copper(II) tungstate in P2_1/c, #14, (0 0 1) surface plane, 10.5 Å slab
functional: N12
remark: not the ground state
electron affinity χ: 6.47 eV

Cd2GeSe4 in I-42m, #121, (1 0 1) surface plane, 15.7 Å slab
functional: DFT (PBEsol)
electron affinity χ: 4.42 eV

VPt4S3Se7 in Cm, sheet, 1 layer
functional: HSE06+D3(BJ)
remark: doubtful: this k-mesh is coarse for a metal
electron affinity χ: 4.67 eV

In2KClBr2 in I4/mmm, #139, (1 1 0) surface plane, 6.4 Å slab
functional: hybrid DFT (HSE06)
electron affinity χ: 1.78 eV

monoclinic double perovskite NbInSr2O6, (0 1 0) surface plane, 11.5 Å slab
functional: r2SCAN+D3(BJ)-ATM
electron affinity χ: 2.75 eV

Ti2Hf3S2Se8 in C2/m, #12, two-dimensional structure, 2L
functional: r2SCAN+D3(BJ)
electron affinity χ: 5.44 eV

Sc4YN5 in I4/m, #87, (1 0 0) surface plane, 10.8 Å slab
functional: DFT-LDA
electron affinity χ: 3.61 eV

ZnCsAs in C2/m, #12, (0 1 0) surface plane, 4.2 Å slab
functional: DFT (r2SCAN)
electron affinity χ: 2.89 eV

SnIn4Te5 in I4/mmm, #139, (1 0 0) surface plane, 4.4 Å slab
functional: optB88-vdW
electron affinity χ: 4.40 eV

AlGaAsSb in Pmc2_1, #26, (0 1 0) surface plane, 7.2 Å slab
functional: DFT (r2SCAN)
electron affinity χ: 4.09 eV

Cu2MgSe2, thin (11-20)-oriented layer, ca. 8 Å thick, in the ordered crystal's own setting, outermost Se sites occupied by Te
functional: DFT (r2SCAN)
electron affinity χ: 3.56 eV

orthorhombic CsO4I in Pnma, #62, (0 0 1) surface plane, 14.4 Å slab
functional: DFT (r2SCAN)
electron affinity χ: 4.19 eV

SnPdSe4, neutral vacant Sn site in a sheet, 36-atom supercell
functional: DFT (r2SCAN)
electron affinity χ: 5.19 eV

Zn2CdSTe2 in P3m1, #156, (11-20) surface plane, 4.2 Å slab
functional: DFT (PBEsol)
electron affinity χ: 3.29 eV

matlockite-type BaFI in P4/nmm, (100) surface, 4.6 Å film
functional: BLYP
electron affinity χ: 2.16 eV

YHBrI in P-3m1, #164, two-dimensional structure, 1L
functional: MS0
remark: doubtful
electron affinity χ: 2.42 eV

GeSiC in I4_1md, #109, (1 1 0) surface plane, 14.2 Å slab
functional: vdW-DF2
electron affinity χ: 5.16 eV

silver antimony disulfide in Pnma, #62, (1 0 0) surface plane, 12.3 Å slab
functional: hybrid DFT (HSE06)
electron affinity χ: 4.77 eV

LaK3Br6 in R-3, #148, (11-20) surface plane, 16.5 Å slab
functional: hybrid DFT (HSE06)
electron affinity χ: 2.13 eV

Cd3HgSeTe3 in Cm, (010) surface, 4.5 Å film
functional: DFT (r2SCAN)
electron affinity χ: 3.55 eV

CsCdAs in P4/nmm, (100) surface, 9.2 Å film
functional: DFT (PBEsol)
electron affinity χ: 2.52 eV

Cd2SeTe in Pmc21, (110) surface, 11.5 Å film
functional: BLYP
electron affinity χ: 4.08 eV

MgLiBN2 in I-4m2, #119, (1 0 0) surface plane, 7.6 Å slab
functional: DFT-LDA
electron affinity χ: 2.61 eV

RhNaRb2F6 in Fm-3m, #225, (1 1 0) surface plane, 6.0 Å slab
functional: DFT (PBEsol)
electron affinity χ: 2.99 eV

calcium metagermanate perovskite in Pnma, #62, (1 0 0) surface plane, 5.3 Å slab
functional: vdW-DF3-opt2
electron affinity χ: 3.17 eV

In5N3As2 in R-3m, #166, (11-20) surface plane, 3.5 Å slab
functional: DFT (r2SCAN)
electron affinity χ: 4.50 eV

PbZnF6 in R-3, #148, (10-10) surface plane, 7.6 Å slab
functional: DFT (r2SCAN)
electron affinity χ: 7.60 eV

ordered Hf0.5Ti0.5S2 in P2_1, #4, (1 0 0) surface plane, 5.8 Å slab
functional: hybrid DFT (HSE06)
electron affinity χ: 5.14 eV

BaSe2O5 in C2/c, sheet, 2 layers
functional: r2SCAN+rVV10
electron affinity χ: 2.79 eV

HfS2 in R-3m, sheet, 1 layer
functional: r2SCAN+D3(BJ)
electron affinity χ: 5.05 eV

NiSn2F6 in P-3, #147, (10-10) surface plane, 20.3 Å slab
functional: hybrid DFT (HSE06)
electron affinity χ: 2.64 eV

BeNaSb in P6_3/mmc, #194, (11-20) surface plane, 8.3 Å slab
functional: DFT (r2SCAN)
electron affinity χ: 3.14 eV